α-cristobalite SiO2(101) with 4.9 single silanols per nm², band of the O-H stretch of OH bonded to In (2 modes per cell) at the reacting site before the step In-O-H* + HfCl4 → In-O-HfCl3* + HCl (earlier: InMe3 binds at O-H and loses Me as CH4, then H2O replaces the grafted group's Me with OH, releasing CH4 (twice)), 1.6 nm² cell | rev-vdW-DF2 (remark: not checked against measurements) | infrared intensity (per cell, field normal to the surface): 22 km/mol